First-principles data

When a loss peak (mostly the O-H stretch of hydrogen-bonded OH bonded to Ga) in the infrared difference spectrum (after less before, reacting groups only, field normal to the surface, 20 cm-1 line width) of the step O-ZrCl3* + H2O → O-ZrCl2(OH)* + HCl (earlier: ZrCl4 binds at O-H and loses Cl as HCl) on amorphous InGaZnO4 with 6.9 OH/nm² (in-plane cell area of 1.2 nm²) is calculated with r2SCAN+rVV10 (remark: such values missed their lab check in r2SCAN+rVV10; one small patch, and a learned potential made the glass; other bonds also changed, which the equation doesn't show; the product may have lower forms), the ω_harm is 3652 cm⁻¹. When an O atom (bonded to 3 Ga at 1.86 to 1.89 Å) in a-In-Ga-O (cation ratio In:Ga = 1:5) (pristine structure from quench run 4) is calculated with r2SCAN with semicore states (remark: such values missed their lab check; a learned potential made the glass), the C_Q(¹⁷O) is 5.57 MHz. When AlH2(iPr-amd) adsorbed on Al/Ni-terminated NiAl(110) (iPr-amd: N,N'-diisopropylacetamidinate) is calculated with detailed balance with unit sticking on optB88-vdW//rev-vdW-DF2 (remark: the same calculation in rev-vdW-DF2 missed its lab check on binding energies), the log10 of the desorption rate constant in s⁻¹ at 300 °C is -1.2 and the log10 of the desorption rate constant in s⁻¹ at 400 °C is 1.6. When Hf-alloyed BaZrO3 perovskite with 6 Hf on the Zr sublattice per 8 formula units (single stress-free SQS, space group P4/mmm, pseudocubic axes a ≤ b ≤ c, single-domain response at 0 K and constant strain) is calculated with r2SCAN+rVV10 with PBEsol's Born charges and ε∞ (remark: not checked against measurements), the large-signal permittivity along c over ±1 MV/cm is 38.1, the field-induced polarization at 1 MV/cm along the c axis is 3.29 μC/cm2 and the energy stored per unit volume in a 1 MV/cm field parallel to c is 1.66 J/cm³. We ran binary-encounter-Bethe (BEB) theory on G0W0 levels//ωB97X-D3(BJ) on gaseous Zn(nPr) (name: propylzinc) (remark: not checked against measurements) and found that its electron-impact ionization rate constant (Maxwellian EEDF, Te = 2 eV) is 7.4e-16 m³/s, its electron-impact ionization rate constant (Maxwellian EEDF, Te = 3 eV) is 4.1e-15 m³/s, its electron-impact ionization rate constant (Maxwellian EEDF, Te = 5 eV) is 2.1e-14 m³/s and its electron-impact ionization rate constant (Maxwellian EEDF, Te = 10 eV) is 9.4e-14 m³/s. We ran transition-state theory on HSE06-D3(BJ)//r2SCAN+rVV10 with a CCSD(T) cluster correction on the reaction O-BH2* + H2O → O-BH(OH)* + H2 (co-reactant's ligand exchange; following O-H* + BH3 → O-BH2* + H2; the grafted B is bonded to one O of the surface) on α-cristobalite SiO2(101) surface with 4.9 single silanol groups/nm² (in-plane supercell area of 1.63 nm²) (remark: r2SCAN+rVV10 missed its lab check on barriers) and found that its log10 of the reaction rate per free site (s⁻¹) from the gas phase at 1 Torr and 100 °C is -2.1, its log10 of the reaction rate per free site (s⁻¹) from the gas phase at 1 Torr and 200 °C is -1.7, its log10 of the reaction rate per free site (s⁻¹) from the gas phase at 1 Torr and 300 °C is -1.4, its log10 of the reaction rate per free site (s⁻¹) from the gas phase at 1 Torr and 400 °C is -1.2, its log10 k for the surface reaction of the adsorbed reactant (k in s⁻¹, 100 °C) is 0.2 and its log10 k for the surface reaction of the adsorbed reactant (k in s⁻¹, 200 °C) is 2.7. When aqueous-phase scission of the molybdenum–oxygen bond in MoO2(OH)-OMoO2OH (a molecular model for MoO3) by the OH⁻ ion (reactants plus 6 explicit H2O, etchant conc. 1 M, hydrolysis route) is calculated with PBE0-D3(BJ)/SMD//B3LYP-D4 (remark: this method missed its lab check; includes the metal's uptake of water; the metal may hold too few waters; forms with a further bridge, which can be much lower, were left out), the Gibbs free energy of the reactant complex relative to the separated reactants at 25 °C is -96.3 kJ/mol, the Gibbs energy of activation Δ‡G from separated reactants (molybdenum–oxygen bond cleavage, T = 25 °C) is -74.4 kJ/mol and the G(product complex) − G(separated reactants) at 25 °C is -98.0 kJ/mol. We ran r2SCAN+rVV10//rev-vdW-DF2 on the elementary step Ir(acac)(CO)2(ads) → Ir(CO)2(ads) + acac(ads) on CH3-precovered Ir(211) (6.6 CH3/nm²) (1.82 nm² cell, acac: acetylacetonate) (remark: the same calculation in rev-vdW-DF2 missed its lab check on clean surfaces' barriers) and found that its ETS − EIS, with the adsorbed reactant as initial state is 0.32 eV, its apparent activation energy relative to the gas-phase reactant is -1.87 eV and its transition-state energy relative to that on the clean surface, both referenced to the gas phase is 3.12 eV. When the band of the rock of CH3 bonded to C (the higher in wavenumber of 2 such; 2 modes per cell) at the reacting site after the step Ru(dmbd)(CO)3 → Ru(dmbd)(CO)2* + CO (dmbd = 2,3-dimethylbutadiene) on β-Si3N4(0001) (NH2: 6.0 nm⁻², NH: 6.0 nm⁻²) (in-plane cell area of 1.5 nm²) is calculated with DFT-PBEsol (remark: not checked against measurements; the product may have lower forms), the surface-normal component of the infrared intensity per cell is 11 km/mol. We ran RPBE on r2SCAN geometries on Ni interstitial migration in Hf (P63/mmc, No. 194) (remark: not checked against measurements; a lower path may be missing; activation energies built on it missed their lab check) and found that its migration energy along [001] is 0.36 eV and its Em (3D), upper bound is 0.43 eV. We ran optB88-vdW//rev-vdW-DF2 on the surface reaction HCHO(ads) → CH2(ads) + O(ads) on Mo(110) precovered with 2.3 ethylcyclopentadienyl groups per nm² (in-plane cell area 1.75 nm²) (remark: not checked against measurements) and found that its energy change of the surface reaction, each species adsorbed on its own is -1.50 eV. When an O atom (bonded to 4 Zn; 3.62 Å from the defect) at interstitial H (charge -1; as a hydroxyl; nearest metals Zn at 2.1 Å, Zn at 2.3 Å, Zn at 2.4 Å, In at 2.5 Å and In at 2.7 Å) in a-InGaZnO (In:Ga:Zn = 2:1:3) is calculated with LAK on r2SCAN geometries (remark: such values missed their lab check; a learned potential made the glass; the structure isn't a minimum in HSE06; metals trap two of the electrons, and in HSE06 such forms are almost never as stable as charge +1; includes a lasting rearrangement of the glass), the C_Q(¹⁷O) is 2.84 MHz. We ran LAK on r2SCAN geometries on an In atom (with a share of the trapped electrons; neighbours O at 2.08, 2.08 and 2.15 Å; nearest metal In at 2.97 Å; 2.36 Å from the defect) at an O vacancy holding one H (charge -1; as H on metal; the missing O was bonded to 4 In; nearest metals In at 1.7 Å, In at 2.4 Å, In at 2.4 Å, In at 2.8 Å and Zn at 3.4 Å) in a-In-Zn-O (cation ratio In:Zn = 5:1) (remark: such values missed their lab check, which had only other elements; a learned potential made the glass; metals trap two of the electrons, and in HSE06 such forms are almost never as stable as charge +1) and found that its C_Q(¹¹⁵In) is 176 MHz and its quadrupolar asymmetry parameter ηQ is 0.65. When SiH3Cl* → SiH3* + Cl* on Co/Si-terminated CoSi(100) with 3.4 preadsorbed CO per nm² (in-plane cell area 1.17 nm²) is calculated with harmonic transition-state theory on RPBE//rev-vdW-DF2 (remark: the barrier may be too high, as the path starts above the reactants' lowest state), the log10 of the reverse rate constant in s⁻¹ at 300 °C, per site at unit coverages is 7.3 and the log10 of the probability of reaction per impinging gas molecule at 300 °C, provided the layer does not block it is -2.3. We ran PBEsol (partly with r2SCAN force constants) + T-matrix on interstitial Au in diamond cubic Si (Fd-3m) (charge +1) (remark: not checked against measurements; from a small supercell, whose images affect the defect strongly; rough, as an atom is too loosely held to be harmonic) and found that its first (lowest) phonon-scattering resonance frequency, from phase shifts, whether sharp or broad is 0.41 THz. We ran PBE0-D3(BJ)//ωB97X-D3(BJ) on the gas-phase protolysis MoO(NH2)2Cl2 + NH3 → MoO(NH2)3Cl + HCl (remark: the same calculation in ωB97M-V missed its lab check on activation energies; a lower saddle may exist) and found that its enthalpy of the singlet transition state for step 1 of 2 relative to the separated reactants at 298 K is 34.0 kJ/mol. We ran r2SCAN on HSE06 geometries on a pair made of a Li interstitial defect and Hf-site Ti in m-HfO2 (charge 0, spin 1/2, about C1 symmetry, nucleus: Hf with 7 O at 2.04 to 2.25 Å, 3.37 Å from the atom with the most spin) (remark: hardly checked against measurements for such a metal; the isotropic part lacks core polarization) and found that its A_iso(¹⁷⁷Hf) is 6.18 MHz and its axial part (A∥ − A_iso)/2 of the ¹⁷⁷Hf hyperfine tensor is -0.21 MHz. When (001)-oriented polar orthorhombic Hf0.5Zr0.5O2 (space group Pca2_1) between short-circuited (110)-oriented molybdenum electrodes (8 cation planes thick, ordered alloy, bcc Mo strained to fit the film, abrupt single-domain model, polarization counted from cubic fluorite, with Sr in place of all the outermost cations and 1 O removed for each outermost cation at its top interface, polarized away from the top interface, at the interface that the polarization points toward) is calculated with r2SCAN+rVV10 (remark: not checked against measurements; the film reconstructed here), the number of contacts per unit area between film Zr and electrode Mo atoms is 13.9 per nm², the shortest contact distance between film Zr and electrode Mo atoms is 2.81 Å and the mean contact distance between the film's zirconium and the electrode's molybdenum atoms is 3.20 Å. When a pair made of Zr-site La and Zr-site La in m-ZrO2 (charge -1, spin 1/2, about C1 symmetry, nucleus: La with 7 O at 2.21 to 2.54 Å, part of the defect, 2.54 Å from the atom with the most spin) is calculated with DFT-HSE06 (remark: this charge is never the stable one; the isotropic part lacks core polarization), the A_iso(¹³⁹La) is 20.9 MHz and the anisotropic ¹³⁹La hyperfine coupling constant b (A∥ = a + 2b) is 13.9 MHz. When Ta diffusion by exchange with a vacancy in RuSi (Pm-3m, No. 221) (Ru sublattice, paired with V_Ru, rich limits at the elemental references or the onset of spontaneous vacancy formation, other compounds not considered) is calculated with PBEsol on r2SCAN geometries (remark: the same calculation in r2SCAN missed its lab check; an upper bound; diffusion in real samples may be far faster), the diffusion activation energy at the equilibrium vacancy concentration under Ru-rich conditions is 4.92 eV and the diffusion activation energy at the equilibrium vacancy concentration under Si-rich conditions is 4.00 eV. When an ordered monolayer of the alcohol C12H26O (R-OH → RO* + ½ H2, R = dodecyl) on unmodified platinum (111) (Γ = 5 molecules nm⁻², 1/cell) is calculated with optB88-vdW on rev-vdW-DF2 geometries (remark: not checked against measurements), the per-molecule reaction energy ΔEr (from the uncoated surface and gaseous reactant, ΔEr < 0 favorable) is -0.97 eV. When the O atom (of those within 4 Å) whose 1s level changes most at an O vacancy (charge +2) in a-InGaZnO (In:Ga:Zn = 1:3:6) is calculated with LAK with a full core hole on r2SCAN geometries (remark: such values missed their lab check; a learned potential made the glass; some sites aren't minima in HSE06; most sites include a lasting rearrangement of the glass), the avg. O K-edge XAS ΔE_onset (3 sites bonded to 1 Ga + 2 Zn, ref. same atom without defect) is -0.51 eV, the avg. O K-edge XAS ΔE_onset (6 sites bonded to 1 Ga + 3 Zn, ref. same atom without defect) is 0.05 eV, the mean O K-edge threshold shift with respect to the defect-free structure at the same site, 4 sites bonded to 1 In, 1 Ga and 1 Zn is -0.46 eV, the mean O K-edge threshold shift with respect to the defect-free structure at the same site, 7 sites bonded to 1 In, 1 Ga and 2 Zn is -0.03 eV, the avg. O K-edge XAS ΔE_onset (3 sites bonded to 1 In + 3 Zn, ref. same atom without defect) is -0.08 eV and the averaged shift in the absorption threshold energy of the O K edge relative to the same atom without the defect, 3 sites bonded to 4 Zn is 0.02 eV. We ran r2SCAN+rVV10 on the reaction WF4* → WF3* + F* (further dissociation; following WF6 → WF5* + F* and then WF5* → WF4* + F*; the grafted W is bonded to four W of the surface) on uncovered W(110) surface (A = 1.13 nm² per surface cell) and found that its Bader charge of reacting F (TS) is -0.73 e. When the etch step *ZnF2 + *O + HF(g) + HF(g) → *ZnF2-F + *O-H + HF(g), where F is shared with Zn and Zn (HF splitting its H-F bond over ZnF2 and O, with a second HF as the proton's relay) on wurtzite-structure ZnO(0001) fluorinated with 5.6 bridging F/nm² (simulation cell of 1.08 nm²) is calculated with r2SCAN+rVV10 (remark: not checked against measurements; other bonds change too; the polar slab has an unscreened field; the product isn't quite the equation's), the ΔE (separated reactants → separated products) is -0.88 eV, the reaction energy ΔEr (free reactants to adsorbed products, desorption excluded) is -1.85 eV and the E_des of the gaseous product is 0.97 eV.